formula; system; functional; Wiberg bond order (WBO) of the silicon–germanium bond to the leaving group; charge of the central Si in Knizia's intrinsic atomic orbital scheme [e]; IAO partial charge of the leaving germanium atom [e]
second transition state in the aqueous oxidation of the Si-Ge bond of Si(OH)2F-GeH3 (a cluster model of SiGe) by peracetic acid; "3 further explicit waters, etchant at 1 mol/L, multistep oxidation; at this point: Ge-O forms, Si-Ge breaks, O-O breaks and H transfer"; ωB97M-V/SMD//B3LYP-D4; 0.67; 1.67; 0.16